Nb1 Ru4 Zr5 (space group P4/mmm) by r2SCAN → Zr 4d projected DOS at the Fermi level (states/eV per Zr atom) 0.36, Nb 4d projected DOS at the Fermi level (states/eV per Nb atom) 1.03, Ru 4d projected DOS at the Fermi level (states/eV per Ru atom) 0.22